Simulation summary

According to RPA@r2SCAN, Pd₃Al (space group Fm3̄m) has a heat of formation of -0.61 eV atom⁻¹.

At the PBEsol level, HfTi₄N₅ (space group I4/mmm) (+2.25% uniaxial strain along [110], other dimensions held) shows a calculated bandgap of 0.00 eV.

According to LDA, MnCd₂ (space group P4/mmm) (remark: not the ground state) has a total magnetic moment per atom of 1.06 μ_B/atom.

At the r2SCAN level, PbLaAgSe3 (space group P21/m) shows an electron effective mass m* of 0.57 m₀.

At the MS2 level, W₂NbAl₅ (space group I4/mmm) (remark: doubtful: it includes the strain energy of another functional's geometry) shows a heat of formation of -0.12 eV atom⁻¹.

According to SevenNet-0 (machine-learned potential), Y₄CoCuS₂ (space group Amm2) (+3% biaxial strain in the (001) plane, other dimensions held) has an elastic strain energy of 20.77 meV/atom and an average of the two in-plane principal stresses (tension taken as positive) of 4.967 GPa.

At the LDA level, Zr₂Al₃ (space group Fdd2) (-2% biaxial strain in the (001) plane) shows a density of electronic states g(E) within roughly 0.2 eV on either side of the Fermi level of 0.570 states/eV per atom.

According to r2SCAN, AgHgPS₂O₂ (space group C2) has an electron effective mass m* of 0.35 m₀.